Simulation summary

Sc₂SbSe (100) (space group Pnma, no. 62), 16.9 Å thin film / r²SCAN+rVV10 / surface energy γ 1.40 J/m²
Ti₇Co₆ (101̄1) (space group R3̄m, no. 166), 12.5 Å thin film / MACE-MPA-0 (machine-learned potential) / surface energy γ 2.33 J/m²